We ran the study of a defect in HSE06 (with r2SCAN's lattice and size correction) on N on the S site (N(S)) in orthorhombic InS (indium monosulfide) (Pnnm, No. 58) and found that its defect's donor level by HSE06, below the conduction-band bottom is 1.83 eV, its defect's acceptor level by HSE06, above the valence-band top is 0.79 eV and its defect's deepest level by HSE06, from the nearer band edge is 0.79 eV.

We ran the study of a defect in HSE06 (with r2SCAN's lattice and size correction) on a Cd-site vacancy (V(Cd)) in tetragonal Cd2OS (I-42d, No. 122) and found that its defect's donor level by HSE06, below the conduction-band bottom is 0.16 eV.

When Sn on As's site in As2Te2S (R-3m) is calculated with the study of a defect in HSE06 (with r2SCAN+rVV10's lattice and size correction), the defect's donor level by HSE06, below the conduction-band bottom is 0.37 eV, the defect's acceptor level by HSE06, above the valence-band top is 0.63 eV and the defect's deepest level by HSE06, from the nearer band edge is 0.37 eV.

When Cr on the Zn site (Cr(Zn)) in monoclinic Zn2GeSiN4 (P2_1, No. 4) is calculated with the study of a defect in HSE06 (in r2SCAN's lattice), the defect's donor level by HSE06, below the conduction-band bottom is 1.86 eV, the defect's acceptor level by HSE06, above the valence-band top is 4.06 eV and the defect's deepest level by HSE06, from the nearer band edge is 1.86 eV.

When vanadium on the Bi site in monoclinic BaBi2O4 (C2/m, No. 12) is calculated with the study of a defect in HSE06 (with r2SCAN+rVV10's lattice and size correction), the defect's donor level by HSE06, below the conduction-band bottom is 1.05 eV, the defect's acceptor level by HSE06, above the valence-band top is 2.73 eV and the defect's deepest level by HSE06, from the nearer band edge is 1.54 eV.

We ran the study of a defect in HSE06 (with r2SCAN's lattice and size correction) on Cr on the Zr site (Cr(Zr)) in polar orthorhombic zirconia and found that its defect's donor level by HSE06, below the conduction-band bottom is 4.38 eV, its defect's acceptor level by HSE06, above the valence-band top is 1.69 eV and its defect's deepest level by HSE06, from the nearer band edge is 1.69 eV.

When V on Si's site in 2H-SiC (P63mc) is calculated with the study of a defect in HSE06 (on r2SCAN's structures), the defect's donor level by HSE06, below the conduction-band bottom is 2.12 eV, the defect's acceptor level by HSE06, above the valence-band top is 1.87 eV and the defect's deepest level by HSE06, from the nearer band edge is 1.29 eV.

When a Mo interstitial (Mo(i)) in triclinic ReTe2 (rhenium ditelluride) (P-1, No. 2) is calculated with the study of a defect in HSE06 (with r2SCAN+rVV10's lattice and size correction), the defect's donor level by HSE06, below the conduction-band bottom is 0.46 eV, the defect's acceptor level by HSE06, above the valence-band top is 0.48 eV and the defect's deepest level by HSE06, from the nearer band edge is 0.40 eV.

We ran the study of a defect in HSE06 (in r2SCAN's lattice) on Fe on Y's site in Ba3Y2O6 (I4/mmm) and found that its defect's donor level by HSE06, below the conduction-band bottom is 3.10 eV, its defect's acceptor level by HSE06, above the valence-band top is 2.90 eV and its defect's deepest level by HSE06, from the nearer band edge is 1.09 eV.

We ran the study of a defect in HSE06 (with r2SCAN+rVV10's lattice and size correction) on Ru on the As site (Ru(As)) in arsenolite (arsenic trioxide) and found that its defect's donor level by HSE06, below the conduction-band bottom is 3.71 eV, its defect's acceptor level by HSE06, above the valence-band top is 3.48 eV and its defect's deepest level by HSE06, from the nearer band edge is 1.94 eV.

When vanadium on the Bi site in monoclinic Bi2W3O10(TeO3)2 (C2/c, No. 15) is calculated with the study of a defect in HSE06 (with r2SCAN's lattice and size correction), the defect's donor level by HSE06, below the conduction-band bottom is 2.14 eV, the defect's acceptor level by HSE06, above the valence-band top is 3.15 eV and the defect's deepest level by HSE06, from the nearer band edge is 2.14 eV.

We ran a hydrogen-like model (on r2SCAN's band mass) on Y on the Mg site (Y(Mg)) in trigonal ordered Mg0.5Zn0.5O (P3m1, No. 156) (remark: a hydrogen-like estimate) and found that its defect's donor level by HSE06, below the conduction-band bottom is 0.08 eV and its defect's deepest level by HSE06, from the nearer band edge is 0.08 eV.

When Os on the In site (Os(In)) in monoclinic ZnInGeAs3 (Cm, No. 8) is calculated with a hydrogen-like model (on r2SCAN+rVV10's band mass) (remark: a hydrogen-like estimate), the defect's donor level by HSE06, below the conduction-band bottom is 0.00 eV and the defect's deepest level by HSE06, from the nearer band edge is 0.00 eV.

We ran a hydrogen-like model (on r2SCAN+rVV10's band mass) on Br on the Se site (Br(Se)) in cubic ordered CdTe0.875Se0.125 (F-43m, No. 216) (remark: a hydrogen-like estimate) and found that its defect's donor level by HSE06, below the conduction-band bottom is 0.01 eV and its defect's deepest level by HSE06, from the nearer band edge is 0.01 eV.

We ran the study of a defect in HSE06 (with r2SCAN's lattice and size correction) on Ti on the Bi site (Ti(Bi)) in monoclinic Bi10Mo3O24 (C2, No. 5) and found that its defect's donor level by HSE06, below the conduction-band bottom is 0.76 eV, its defect's acceptor level by HSE06, above the valence-band top is 3.27 eV and its defect's deepest level by HSE06, from the nearer band edge is 0.76 eV.

When Al on the Ge site (Al(Ge)) in triclinic ordered GeSe0.875S0.125 (P-1, No. 2) is calculated with the study of a defect in HSE06 (with r2SCAN+rVV10's lattice and size correction), the defect's donor level by HSE06, below the conduction-band bottom is 0.69 eV, the defect's acceptor level by HSE06, above the valence-band top is 0.74 eV and the defect's deepest level by HSE06, from the nearer band edge is 0.69 eV.